First-principles data

Task: estimate the r2SCAN+D3(BJ)-ATM result for Sr<sub>2</sub>AlAsO<sub>6</sub> (Fm-3m) (uniaxial strain ε = +2% along [111]).
Answer: static dielectric constant 18

Task: estimate the hybrid DFT (HSE06) result for Ni3AuSn2 (P-3m1).
Answer: volume 15 Å³ per atom

Q: What does DFT (LDA) give for γ-gallium(II) selenide (uniaxial strain ε = +2% along [1-100])?
A: The lowest optical phonon at the zone centre (negative if imaginary) is 54.97 cm⁻¹.

Task: estimate the GW (G0W0@HSE06) result for tetragonal PbTiO3 (P4mm).
Answer: calculated smallest direct gap 4.218 eV

Q: What does AM05 give for Sn<sub>3</sub>C (R-3m)?
A: The resistivity times mean free path, ρλ (along c) is 11.11 10⁻¹⁶ Ω m².

Task: estimate the SevenNet-l3i5 (machine-learned potential) result for Zr<sub>2</sub>WNi (P4/mmm).
Answer: lowest optical phonon at the zone centre (negative if imaginary) 89.24 cm⁻¹

Task: estimate the DFT (PBEsol) result for RbLiCl<sub>2</sub> (P4/nmm) (remark: doubtful).
Answer: hole mass (harmonic mean over directions) 1.018 m_e

Q: What does PET-OMat-S (machine-learned potential) give for NbZn2Ga (P4/mmm)?
A: The lowest optical phonon at the zone centre (negative if imaginary) is 138.7 cm⁻¹.

Task: estimate the DFT (r2SCAN) result for MgCu<sub>2</sub>SiSe<sub>4</sub> (Pmn2<sub>1</sub>) (+2.4% strain along the [010] axis, no transverse cell relaxation).
Answer: lowest optical phonon at the zone centre (negative if imaginary) 46.12 cm⁻¹

Q: What does DFT (PBEsol) give for CdZnGeO<sub>4</sub> (Imma)?
A: The formation energy is -1.4 eV per atom.

Q: What does DFT (PBEsol) give for Ba<sub>3</sub>SrTaNbSe<sub>9</sub> (P3m1)?
A: The lowest optical phonon at the zone centre (negative if imaginary) is -93.43 cm⁻¹.

Q: What does DFT (r2SCAN) give for LiNbO3-type lithium tantalate (uniaxial strain ε = +1.5% along [0001])?
A: The mean transverse strain is -0.419 %.